Q: What does HSE12s give for ordered ZnSn0.75Si0.25P2 (space group C2) (+2.4% biaxial (001) strain at constant perpendicular cell length)?
A: The calculated minimum vertical band gap is 1.759 eV.